DFT results

monoclinic ZrO2 (P21/c), N on O's site next to N on O's site, charge -1, spin 1/2, on the O site with 4 Zr at a mean 2.21 Å and the O site with 4 Zr at a mean 2.21 Å, about Ci symmetry, nucleus: Zr with 6 O at 2.05 to 2.30 Å and 1 N at 2.18 Å, 2.18 Å from the atom with the most spin, mean of 2 alike / r2SCAN on HSE06 geometries (remark: this charge is never the stable one; the isotropic part is numerically unsure by about 3 MHz; the isotropic part lacks core polarization; in a test radical the isotropic part was over 25% off the all-electron value) / isotropic ⁹¹Zr hyperfine coupling a: -9.46 MHz